Nb4N5 (I4/m), dilute Ta solute on Nb's site by r²SCAN -> heat of solution at saturation 0.35 eV, change of volume 0.2 Å³ per solute atom
A15 Mo3Ge (Pm-3n), single nickel impurity atom by r²SCAN (remark: it replaces Ge) -> heat of solution at saturation 0.04 eV, change of volume -2.7 Å³ per solute atom
SrRu2P2 (I4/mmm), dilute Al solute by r²SCAN (remark: it replaces P) -> heat of solution at saturation 0.56 eV, change of volume 3.0 Å³ per solute atom
Ti3Rh2In3 (P-62m), single tungsten impurity atom by r²SCAN (remark: it replaces Rh) -> heat of solution at saturation 1.15 eV, change of volume 4.6 Å³ per solute atom